Simulation summary

Within harmonic transition-state theory on r2SCAN+rVV10//rev-vdW-DF2, BH3* → BH2* + H* on Cp-precovered Mo(110) (2.3 Cp/nm²) (in-plane cell area 1.75 nm²) (remark: the same calculation in rev-vdW-DF2 missed its lab check on clean surfaces' barriers; the barrier may be too high, as the path starts above the reactants' lowest state; any barrier to entering the layer is left out) is found to have a log10 of the probability of reaction per impinging gas molecule at 300 °C, provided the layer does not block it of 0.0.
HI* dissociation into H* and I* on CO-covered Ir(111) (CO coverage 7.8 nm⁻²) (in-plane cell area 1.03 nm²) was studied in harmonic transition-state theory on RPBE//rev-vdW-DF2 (remark: the layer rearranges into a higher form than its reference, and a lower one may exist; any barrier to entering the layer is left out; the saddle is mainly another motion than the bond's breaking), where its log10 of the probability of reaction per impinging gas molecule at 300 °C, provided the layer does not block it equals -9.9.
Within harmonic transition-state theory on optB88-vdW//rev-vdW-DF2, CH3CH2I* → CH3CHI* + H* on Ru(0001) precovered with 9.8 CO/nm² (in-plane cell area 1.02 nm²) (remark: the same calculation in rev-vdW-DF2 missed its lab check on clean surfaces' barriers; any barrier to entering the layer is left out; further bonds break past the saddle) is found to have a log10 of the probability of reaction per impinging gas molecule at 300 °C, provided the layer does not block it of -3.8.
the reaction RhCl(CO)2* → Rh(CO)2* + Cl* on Rh(211) precovered with 7.5 O per nm² (1.07 nm² cell) was studied in harmonic transition-state theory on optB88-vdW//rev-vdW-DF2 (remark: the same calculation in rev-vdW-DF2 missed its lab check on clean surfaces' barriers; the barrier may be too high, as the path starts above the reactants' lowest state; the layer rearranges into a higher form than its reference, and a lower one may exist; may be too fast, as any rise to the separated fragments isn't counted), where its log10 of the probability of reaction per impinging gas molecule at 300 °C, provided the layer does not block it equals 0.0.